Calculated properties

Formula, Space group, Theory, Remark, Mixing energy relative to GeSi₄C₄Sn and GePb₄C₄Sn in the I4̄ structure [meV atom⁻¹]
GePb₂Si₂C₄Sn, No. 1, LAK, doubtful: it includes the strain energy of another functional's geometry, 49.79